Computed values

GGA-PBE gives a Ni(Pd) center (next to 12 Pd) in PtPd2 (P-3m1) (1/16 substitution) (remark: doubtful) a density of states within about 0.4 eV of the Fermi energy of 1.558 states/eV per atom, a spin polarization ratio near the Fermi energy of -12.57 %, a total magnetization of the cell of 3.506 μ_B and a maximum local spin moment of 0.991 μ_B. EAM (force field) predicts that Pt5Au3Ag2 (P1) has a bulk modulus B of 206 GPa.